Simulation summary

r2SCAN predicts that SnNb6S8 [P-3] has a 400–700 nm absorption cross section per volume of a sphere in water in the small-particle limit of 13 μm²/μm³ and a 700–1350 nm absorption cross section per volume of a sphere in water in the small-particle limit of 5.0 μm²/μm³. r2SCAN predicts that ZrGaSe [#139] has a 400–700 nm absorption cross section per volume of a sphere in water in the small-particle limit of 13 μm²/μm³ and a 700–1350 nm absorption cross section per volume of a sphere in water in the small-particle limit of 7.0 μm²/μm³. r2SCAN gives Nb2RuGa3 [P63/mmc] a 400–700 nm absorption cross section per volume of a sphere in water in the small-particle limit of 12 μm²/μm³ and a 700–1350 nm absorption cross section per volume of a sphere in water in the small-particle limit of 4.5 μm²/μm³. r2SCAN+rVV10 gives Au2PtSb6 [#162] a 400–700 nm absorption cross section per volume of a sphere in water in the small-particle limit of 12 μm²/μm³ and a 700–1350 nm absorption cross section per volume of a sphere in water in the small-particle limit of 3.7 μm²/μm³. r2SCAN+rVV10 gives PdCoSe4 [#10] a 400–700 nm absorption cross section per volume of a sphere in water in the small-particle limit of 14 μm²/μm³ and a 700–1350 nm absorption cross section per volume of a sphere in water in the small-particle limit of 4.5 μm²/μm³. r2SCAN gives In2Mg2La [#129] a 400–700 nm absorption cross section per volume of a sphere in water in the small-particle limit of 15 μm²/μm³ and a 700–1350 nm absorption cross section per volume of a sphere in water in the small-particle limit of 5.3 μm²/μm³. r2SCAN gives WNb14Sb [#65] a 400–700 nm absorption cross section per volume of a sphere in water in the small-particle limit of 13 μm²/μm³ and a 700–1350 nm absorption cross section per volume of a sphere in water in the small-particle limit of 3.7 μm²/μm³. r2SCAN predicts that MgEr2Ge2 [#127] has a 400–700 nm absorption cross section per volume of a sphere in water in the small-particle limit of 11 μm²/μm³ and a 700–1350 nm absorption cross section per volume of a sphere in water in the small-particle limit of 5.1 μm²/μm³.